Computed values

| Crystal | Case | Functional | Remark | Direct nonradiative multiphonon electron capture cross section at T = 300 K, initial charge state +2 [cm²] | Direct nonradiative multiphonon electron capture cross section at T = 150 K, initial charge state +2 [cm²] | Direct nonradiative multiphonon electron capture cross section at T = 450 K, initial charge state +2 [cm²] | Nonradiative electron capture coefficient at 300 K, direct multiphonon emission, for a center initially in charge state +2 [cm³/s] | Apparent activation energy for thermally activated electron capture, from σ_n(T) near 300 K, capture at charge +2 [eV] |
|---|---|---|---|---|---|---|---|---|
| 4H-SiC | O_C-V_C associate, first defect on the hexagonal (h) and second on the cubic (k) C site, net magnetic moment 0 μB when the charge is +2 and 1 μB when it is +1 | HSE06 + one-dimensional multiphonon theory | from an extrapolated curve; other routes probably dominate; such values missed their lab check badly, and real capture can be far faster | 5.7e-21 | 2.3e-21 | 2.2e-20 | 1.1e-13 | 0.07 |